Computed values

We ran PBEsol on Hf<sub>6</sub>PdSb (Pm-3) and found that its energy of formation is -0.32 eV per atom.
We ran LDA on an atomically thin sheet of Mo<sub>2</sub>VS<sub>3</sub>Se<sub>3</sub> (Cm) (2-layer) and found that its density of states within about 0.2 eV of the Fermi level is 0.435 states/eV per atom.
When BiMoN<sub>3</sub> (C2/c) is calculated with r²SCAN, the mean distance from Bi to its 6 nearest neighbours is 2.647 Å.
When the (100) surface plane of Nb<sub>4</sub>Pt (C2/m) (6.6 Å thick film) is calculated with PBEsol, the work function is 3.63 eV.